Q: What does PBE give for a nanosheet of SnS?
A: The E_vac − E_CBM is 3.1 eV.

Q: What does HSE06@PBE give for a nanosheet of ordered Bi2Se0.5S2.5 (space group Pm) (3 monolayers) (remark: doubtful)?
A: The E_vac − E_CBM is 4.9 eV.

Task: estimate the PBE result for the (10-10) surface of Na3LiI4 (space group R-3m) (6.5 Å film).
Answer: E_vac − E_CBM 2.5 eV

Q: What does PBE give for the (1 0 0) facet of tetragonal HfSrO3 (space group I4/mcm) (thickness t = 5.7 Å)?
A: The E_vac − E_CBM is 0.9 eV.

Q: What does PBE give for the (0 1 0) facet of TaAlO4 (space group Pbcn) (thickness t = 16.9 Å)?
A: The E_vac − E_CBM is 3.7 eV.

Task: estimate the HSE06@PBE result for the (110) surface of GaAlN2 (space group P4/mmm) (4.1 Å film).
Answer: E_vac − E_CBM 3.0 eV

Q: What does LAK give for the (1 1 0) facet of ordered Ge0.5Si0.5O2 (space group C2221) (thickness t = 15.0 Å)?
A: The E_vac − E_CBM is 3.7 eV.

Task: estimate the rev-vdW-DF2 result for the (0 1 0) facet of ordered Sc0.5In0.5N (space group Pmmn) (thickness t = 6.9 Å).
Answer: E_vac − E_CBM 3.1 eV

Q: What does LDA give for the (1 1 0) facet of InCuTe2 (space group I-42d) (thickness t = 6.5 Å)?
A: The E_vac − E_CBM is 4.7 eV.

Task: estimate the LDA result for a nanosheet of ordered Sb2Se0.5Te2.5 (space group C2/m) (number of layers: 1).
Answer: E_vac − E_CBM 4.4 eV

Task: estimate the LDA result for the (11-20) surface of InGaAlSb3 (space group P3m1) (6.6 Å film).
Answer: E_vac − E_CBM 4.7 eV

Experiment gives Lu2O3 (Ia-3) an electron affinity of 2 eV.
Q: What does r2SCAN give for the (10-11) facet of A-type Lu2O3 (space group P-3m1) (thickness t = 10.9 Å)?
A: The E_vac − E_CBM is 1.8 eV.

Task: estimate the PBE+D3 result for a nanosheet of AlOCl (space group Pmmn) (number of layers: 1).
Answer: E_vac − E_CBM 2.0 eV

Q: What does PBEsol give for the (1 0 0) facet of HfGeO4 (space group Cmmm) (thickness t = 9.7 Å)?
A: The E_vac − E_CBM is 7.1 eV.

Q: What does PBEsol give for the (1 0 0) facet of perovskite MgNaF3 (space group Pnma) (thickness t = 8.2 Å)?
A: The E_vac − E_CBM is 2.2 eV.

Q: What does HSE03 give for the (1 1 0) facet of ordered Mg0.5Zn0.5O (space group P4/mmm) (thickness t = 8.5 Å)?
A: The E_vac − E_CBM is 2.8 eV.

Task: estimate the HSEsol result for a nanosheet of Sn2GeSe6.
Answer: E_vac − E_CBM 5.2 eV

Task: estimate the PBE result for a Se_I center in a sheet of ordered SbSBr0.5I0.5 (doped with 25% selenium) (remark: doubtful).
Answer: E_vac − E_CBM 5.3 eV

Q: What does PBE give for the (11-20) facet of Mg3O2Se (space group P-3m1) (thickness t = 8.3 Å)?
A: The E_vac − E_CBM is 4.0 eV.

Task: estimate the PBEsol+D3(BJ) result for the (110) surface of vacancy-ordered double perovskite Cs2SnCl6 (space group Fm-3m) (11.0 Å film).
Answer: E_vac − E_CBM 4.2 eV

Task: estimate the PBE result for the (11-20) facet of Hf2N2S (space group P63/mmc) (thickness t = 7.2 Å).
Answer: E_vac − E_CBM 4.4 eV

Q: What does LDA give for a nanosheet of ordered PtS0.5Se1.5 (space group P2/m) (number of layers: 1)?
A: The E_vac − E_CBM is 4.7 eV.

In experiments on SnSe2 (P-3m1), the electron affinity is 5.18 eV (n-type).
Q: What does HSE06 give for a nanosheet of CdI2-type SnSe2 (3 monolayers)?
A: The E_vac − E_CBM is 5.1 eV.

Measurements on HfO2 (phase not stated) find an electron affinity of 2.5 eV.
Task: estimate the PBEsol result for the (0 0 1) facet of HfO2 (space group Pbca) (thickness t = 15.1 Å).
Answer: E_vac − E_CBM 4.0 eV

Q: What does LDA give for a nanosheet of GeSe?
A: The E_vac − E_CBM is 3.6 eV.

Q: What does r2SCAN give for the (110) surface of Ba2YNbO6 (space group Fm-3m) (8.9 Å film)?
A: The E_vac − E_CBM is 2.8 eV.

Q: What does PBE give for the (1 0 0) facet of Sc4YN5 (space group C2/m) (thickness t = 18.8 Å)?
A: The E_vac − E_CBM is 3.5 eV.

Q: What does PBE give for the (0 1 0) facet of PbCl2-type BaI2 (thickness t = 10.9 Å)?
A: The E_vac − E_CBM is 2.6 eV.

Task: estimate the HSE06@PBE result for a sheet of Zn3CdCl8 (space group R-3m) (2 layers).
Answer: E_vac − E_CBM 3.2 eV

Q: What does PBE+D3(BJ) give for a (100) thin film of ordered Sn0.5Ge0.5O2 (t_film ≈ 10 Å, surface ∥ parent {110}_tet)?
A: The E_vac − E_CBM is 7.1 eV.

Q: What does LDA give for the (11-20) facet of AlCaAs (space group P3m1) (thickness t = 4.0 Å)?
A: The E_vac − E_CBM is 3.0 eV.

Task: estimate the PBE result for the (11-20) facet of ordered Mg0.5Cd0.5S0.5Se0.5 (space group P3m1) (thickness t = 4.2 Å).
Answer: E_vac − E_CBM 3.5 eV